O vacancy filled by one H in amorphous In-Ga-Zn oxide, In:Ga:Zn atomic ratio 4:1:1, site-averaged value
functional: HSE06 (relaxed in HSE06)
remark: a learned potential made the glass; not checked against measurements
energy change per H on filling the vacancy from H2 gas (negative if energy is released), charge state 0 when empty and +1 when filled, E_F = E_C: -0.54 eV
energy change per H on filling the vacancy from H2 gas (negative if energy is released), charge state +2 when empty and +1 when filled, E_F = E_C: 0.07 eV

amorphous In-Ga-Zn-O (In:Ga:Zn = 3:2:1), O atom (bonded to 1 In, 1 Ga and 1 Zn; 3.67 Å from the defect) at interstitial H (charge +1; as a hydroxyl; nearest metals In at 2.4 Å, In at 2.6 Å, Ga at 2.6 Å, Ga at 2.6 Å and Zn at 2.7 Å)
functional: HSE06 on r²SCAN geometries
remark: such values missed their lab check; a learned potential made the glass; the sign means little, as η is near 1
nuclear quadrupole coupling constant C_Q of ¹⁷O: -5.20 MHz

near-interface Si dangling bond with three O neighbours in SiO2/Si(001) (model 2), 2.6 Å into the amorphous SiO2 from interface 1, total charge 0, reaction: Si• + H2 → Si-H + H
functional: RPBE
remark: one path at one site in one model; the reactants have a lower arrangement; the same calculation in HSE06 missed its lab check
E_TS − E_IS: 0.42 eV

SiI4 on an unpassivated Ge(100) wafer surface, p(2×2) with buckled dimers, coverage 0.78 per nm², reacted: split into SiI2 (on Ge) and 2 × I (on Ge), 2 I-Si bonds opened
functional: rev-vdW-DF2//r²SCAN+rVV10
remark: the same calculation in r2SCAN+rVV10 missed its lab check; other products may be lower
reactive adsorption energy from the gas (negative if exothermic): -2.66 eV

amorphous In-Ga-Zn-O (In:Ga:Zn = 10:1:1), O atom (bonded to 4 In at 2.22 to 2.29 Å), melt-quench model no. 3, without defects
functional: HSE06 on r²SCAN geometries
remark: such values missed their lab check; a learned potential made the glass
nuclear quadrupole coupling constant C_Q of ¹⁷O: -2.88 MHz

low-cristobalite SiO2(101) with surface fluorine at an areal density of 4.9 nm⁻², O atom (bonded to O and Si of the surface) of adsorbed atomic O, at a coverage of 0.61/nm²
functional: r²SCAN ΔSCF on r²SCAN+rVV10 geometries
remark: its lab check passed, but had no case like this; a bond of the surface opens; less sure, as electrons probably drifted into a level that the hole pulls down
O 1s XPS peak position on a binding-energy scale zeroed at the adsorbate-free surface's vacuum level and calibrated with one measured line: 540.14 eV
O 1s BE shift from the substrate signal: 1.17 eV
screening component of the substrate-referenced oxygen 1s binding-energy shift: -0.22 eV

amorphous In-Ga-Zn oxide (In:Ga:Zn = 1:1:2), Zn atom (bonded to 4 O; 3.11 Å from the defect) at interstitial H (charge -1; as a hydroxyl; nearest metals Ga at 2.5 Å, In at 2.7 Å, Ga at 2.8 Å, In at 3.0 Å and Zn at 3.1 Å)
functional: HSE06 on r²SCAN geometries
remark: such values missed their lab check; a learned potential made the glass; the structure isn't a minimum in HSE06; metals trap two of the electrons, and in HSE06 such forms are almost never as stable as charge +1; includes a lasting rearrangement of the glass
⁶⁷Zn quadrupole coupling C_Q (eQV_zz/h): -14.1 MHz

clean β-Ga2O3(010) surface, surface Ga atom (bonded to 3 O, and to N of the adsorbate; 0.1 Å above the adsorbate-free surface's top heavy atom) beside the adsorbed product of the step SiMe3(NMe2) → SiMe3* + NMe2*, at a coverage of 0.73/nm²
functional: PBEsol ΔSCF on r²SCAN+rVV10 geometries
remark: its lab check passed, but had no case like this; the surface is metastable, as it has a lower form; its calibration, in a metal, may not carry over; the product may have lower forms
Ga 2p3/2 XPS peak position on a binding-energy scale zeroed at the adsorbate-free surface's vacuum level and calibrated with one measured line: 1123.47 eV